Simulation summary

- gaseous Pd(PF3), name: (trifluorophosphine)palladium: ωB97X-D3(BJ) Pd–P distance 2.113 Å